Q: What does transition-state theory on r²SCAN+rVV10 give for the reaction Si-O + NH3 → Si-NH2 + H-O of one molecule with one Si-O bond in Si₂N₂O glass (at one 1.63 Å bond picked for a low transition state, with the attacked Si bonded to 3 O and 1 N, and the leaving O to 2 Si at an angle of 120° to the bond) (remark: not checked against measurements; a learned potential made the glass; the attacked bond doesn't fully break; no tunnelling or back reaction)?
A: The log10 of the attempt frequency in s⁻¹ at 25 °C, including the zero-point energy factor is 15.2, the intrinsic rate constant at 400 °C with the molecule in place at the bond (log10 of the value in s⁻¹) is 4.3, the log10 of the reaction rate per bond in s⁻¹ at 400 °C, in equilibrium with the gas at 1 bar is 2.9, the log10 of the attempt frequency in s⁻¹ at 400 °C, including the zero-point energy factor is 13.9, the intrinsic rate constant at 900 °C with the molecule in place at the bond (log10 of the value in s⁻¹) is 8.1 and the log10 of the reaction rate per bond in s⁻¹ at 900 °C, in equilibrium with the gas at 1 bar is 3.8.

Q: What does HSE06 ΔSCF on r²SCAN+rVV10 geometries give for a C atom (in CH3; bonded to 3 H, and to Ge of the surface) of reacted InMe3 (split into C2H6In (on Ge) and CH3 (on Ge)) on bare Ge(100), with buckled dimers (p(2×2)) (coverage 0.78 per nm²) (remark: its lab check passed, but had no case like this; other products may be lower)?
A: The BE(C 1s) relative to E_vac of the surface prior to adsorption (single-line experimental calibration) is 288.57 eV.

Q: What does PBEsol give for polar orthorhombic (Pca21) HfO2 with Sr on 6.25% of the cation sites and compensating vacancies on 3.12% of the O sites ((001) film at +2% biaxial strain, one quasi-random Hf30Sr2O62 cell) (remark: not checked against measurements)?
A: The lattice constant a is 5.359 angstrom, the cell length b is 5.123 angstrom and the lattice constant c is 5.033 angstrom.

Q: What does r²SCAN-D4//ωB97X-D3(BJ) give for the gas-phase dissociative ionization e⁻ + GaCl2(NC4H8) → GaCl(NC4H8)⁺ + Cl + 2 e⁻ (ligand: pyrrolidino) (remark: not checked against measurements)?
A: The 0 K thermochemical limit for the reaction is 11.41 eV.

Q: What does LAK ΔSCF on r²SCAN geometries give for a Ga atom (with a share of the trapped electrons; neighbours O at 1.90, 1.90 and 1.92 Å; nearest metal Ga at 2.56 Å; 1.35 Å from the defect) at an O vacancy (charge 0; the missing O was bonded to 4 Ga; nearest metals Ga at 1.3 Å, Ga at 1.6 Å, Ga at 2.3 Å, Ga at 2.3 Å and Ga at 3.4 Å) in amorphous In-Ga-O with In:Ga = 1:5 (remark: not checked against measurements; a learned potential made the glass)?
A: The Ga 2p core-level binding energy shift relative to the Ga average in the defect-free film is -0.50 eV.

Q: What does ωB97X-D3(BJ) give for gaseous NO2⁺ (singlet, cation of: nitrogen dioxide)?
A: The ZPE is 0.331 eV.

Task: estimate the transition-state theory on rev-vdW-DF2//r²SCAN+rVV10 result for chlorotrimethylsilane adsorbed on clean Cu(111) surface (0.88 nm² cell) (remark: this method missed its lab check on desorption).
Answer: Arrhenius activation energy of molecular desorption at 250 °C 0.33 eV, base-10 logarithm of the rate constant for desorption of the intact molecule in s⁻¹ at 150 °C 11.6, base-10 logarithm of the rate constant for desorption of the intact molecule in s⁻¹ at 250 °C 12.4 and base-10 logarithm of the rate constant for desorption of the intact molecule in s⁻¹ at 350 °C 12.9

Task: estimate the r2SCAN result for a Ga atom (bonded to 4 O; 3.62 Å from the defect) at interstitial H (charge -1; as a hydroxyl; nearest metals In at 2.4 Å, In at 2.5 Å, In at 2.6 Å, Ga at 2.9 Å and In at 2.9 Å) in amorphous In-Ga-O with In:Ga = 3:1 (remark: not checked against measurements; a learned potential made the glass; it may ionize in a larger cell; metals trap two of the electrons, and in HSE06 such forms are almost never as stable as charge +1; without the cell's charged background, about 0.2 eV higher per unit of positive charge; with the core hole its sign may differ).
Answer: initial-state chemical shift of the Ga 1s binding energy from its mean in the defect-free film 0.10 eV and Ga 1s binding energy shift in the initial-state approximation, relative to the same atom without the defect 0.04 eV

Q: What does LAK on r²SCAN geometries give for an O atom (neighbours Ga at 1.78 Å (which has 4 O), Ga at 1.79 Å (3 O); 2.83 Å from the defect) at interstitial H (charge -1; as H on metal; nearest metals Ga at 1.6 Å, Ga at 3.3 Å, Zn at 3.5 Å, Zn at 3.5 Å and Ga at 3.6 Å) in low-density a-InGaZnO₄ (ρ = 4.75 g/cm³) (remark: such values missed their lab check; a learned potential made the glass; usually not the lowest form at this charge; includes a lasting rearrangement of the glass; the sign means little, as η is near 1)?
A: The ¹⁷O quadrupolar coupling constant C_Q is 4.71 MHz and the electric-field-gradient (EFG) asymmetry η is 0.94.

Task: estimate the r²SCAN-D4/SMD//B3LYP-D4 result for splitting of Si(OSiH₃)₂(CH₃)–OSiH₃ (a cluster mimicking low-k organosilica) at the Si–O bond by HCl under aqueous conditions (3 further explicit waters, etchant at 1 mol/L, its parts already together, direct path with no adduct) (remark: this method missed its lab check).
Answer: G_rel of the reactant complex (RC) at 25 °C, with the infinitely separated reactants set to zero 34.0 kJ mol⁻¹, ΔG(TS) vs. isolated reactants at 25 °C (Si–Cl formation, Si–O scission, 2 H transfers) 101.2 kJ mol⁻¹ and relative Gibbs energy of the post-reaction complex (25 °C, separated reactants as zero) 78.2 kJ mol⁻¹

Q: What does transition-state theory on optB88-vdW//r²SCAN+rVV10 give for tetrakis(dimethylamido)hafnium adsorbed on a full inhibitor layer of butanethiol (bound by BuSH + OH* → C4H9S* + H2O; 3.3 per nm²), less one molecule per cell, on a-HfO₂ slab with 6.7 surface OH per nm² (1.19 nm² cell) (remark: not checked against measurements; one patch of a glass that a learned potential made; with estimated vibrations)?
A: The base-10 logarithm of the rate constant for desorption of the intact molecule in s⁻¹ at 150 °C is 10.7.

Q: What does PBE0-D3(BJ)//ωB97X-D3(BJ) give for the abstraction reaction NbF₅ + CH₃ → NbF₄ + CH₃F in the gas phase (remark: the same calculation in ωB97M-V missed its lab check on transition metals' reaction enthalpies)?
A: The enthalpy change of the reaction at 298 K is 49.3 kJ mol⁻¹.